Simulation summary

Ge2SbGaTeSe4 (P3m1) / MACE-MPA-0 (machine-learned potential) (remark: doubtful: it includes the strain energy of another functional's geometry) / excess enthalpy over a mechanical mixture of P3m1 Ge₂SbGaTe₅ and P3m1 Ge₂SbGaSe₅: 12.24 meV per atom
Ge₂SbGaTe₂Se₃ (#156) / r2SCAN meta-GGA (remark: doubtful: it includes the strain energy of another functional's geometry) / excess enthalpy over a mechanical mixture of P3m1 Ge₂SbGaTe₅ and P3m1 Ge₂SbGaSe₅: 17.71 meV per atom